DFT-PBEsol gives Cr3MnSe4 (P2/m) (under uniaxial strain of +3.6% in the [100] direction) an average DOS within approximately ±0.2 eV of the Fermi level of 0.692 states/eV per atom, a spin polarization near the Fermi level of -14.27 %, a maximum local spin moment of 3.489 Bohr magnetons, a total energy per atom referenced to zero strain of 6.282 meV atom⁻¹ and a uniaxial normal stress (compression negative) of 3.629 GPa. PET-OMAD-S (machine-learned potential) gives ordered Cd0.125Zn0.875Te (R3m) ((0001) in-plane biaxial strain of +1%) an atomic volume of 29.1 Å³/atom. DFT (LDA) gives TiSi5N8 (I-4) (under 6 GPa) (remark: doubtful) an orientationally averaged effective hole mass (harmonic average) of 1.542 m_0. DFT-PBEsol predicts that Fe2CoNi3B6 (Amm2) has a lattice parameter a of 2.997 Å, a lattice parameter b of 8.545 Å, a c-axis lattice parameter of 7.261 Å, a mass density of 7.350 g/cm³ and a mean distance to the closest neighbouring atom of 1.949 Å.